Computed values

With r2SCAN+rVV10, we obtain for a 2D sheet of GeSb2Te4 [R3m] (layer count 1) (remark: doubtful) an ionization potential of 4.7 eV.